LAK on r2SCAN geometries predicts that an In atom (bonded to 5 O; to 6 O without the defect; 2.29 Å from the defect) at an O vacancy (charge 0; the missing O was bonded to 3 In and 1 Zn; nearest metals Zn at 1.6 Å, In at 1.6 Å, In at 2.3 Å, In at 2.5 Å and Ga at 3.6 Å) in amorphous InGaZnO4 (remark: such values missed their lab check, which had only other elements; a learned potential made the glass) has a ¹¹⁵In quadrupole coupling C_Q (eQV_zz/h) of 203 MHz. r2SCAN + transition-state theory with a kT/h prefactor predicts that an O monovacancy near the interface of Al₂O₃-capped, Ga-terminated GaAs(001) (0.1 Å into the amorphous Al2O3 from interface 1, the upper cation-terminated (001) face of GaAs against Al2O3, total charge +1, reaction: H in the O vacancy → the vacancy + H on a nearby anion) (remark: one path at one site in one model; the products have a lower arrangement; not checked against measurements) has a decadic logarithm of the ZPVE-corrected rate constant of the reverse reaction in s⁻¹ at 125 °C of 10.0 and a decadic logarithm of the ZPVE-corrected rate constant of the reverse reaction in s⁻¹ at 400 °C of 11.4. PBE0-D3(BJ) gives the gas-phase reaction AlHI2 → AlHI + I (remark: not checked against measurements) a molar reaction enthalpy at 298 K of 328.9 kJ/mol and a ΔS_reaction (T = 298 K, P = 1 bar) of 133 J/(mol K). CCSD(T)//ωB97X-D3(BJ) predicts that the gas-phase ion-pair dissociation e⁻ + GaH₃(AsH₃) → GaH₂(AsH₃)⁺ + H⁻ + e⁻ (remark: not checked against measurements) has a 0 K thermochemical limit for the reaction of 8.69 eV. HSE06 predicts that Vac_O in bixbyite indium oxide (Ia-3) (charge +1, spin 1/2, about C1 symmetry, nucleus: In with 6 O at 2.17 to 2.28 Å, 3.36 Å from the atom with the most spin) (remark: probably depends on the cell's size; the isotropic part lacks core polarization) has an A(¹¹⁵In) principal value (smallest in magnitude) of 167 MHz, an A(¹¹⁵In) principal value (second largest in magnitude) of 167 MHz and a largest-magnitude principal value of the ¹¹⁵In hyperfine tensor of 169 MHz. PBEsol predicts that wurtzite Al0.67Sc0.33N with Ga on 8.33% of the cation sites (stress-free, one quasi-random Al28Sc16Ga4N48 cell, uniform polarization reversal through the layered hexagonal structure) has a Ps = ΔP/2 along the c axis of 110.2 μC/cm². PBE0-D3(BJ)//ωB97X-D3(BJ) gives the gas-phase dissociative electron attachment e⁻ + MgHEt → MgH + C2H5⁻ (remark: not checked against measurements) a 0 K thermochemical limit for the reaction of 2.61 eV. HSE06 gives O vacancy in the vicinity of the a-SiO₂/a-HfO₂ interface (1.2 Å deep in a-HfO₂, measured from interface 1) (remark: one site in one model; a nearby site is lower; a lower state of another sort isn't counted; a lower structure may be missing; this method missed its lab check) an Et − Ev (+2/0), a-HfO₂ of 3.84 eV.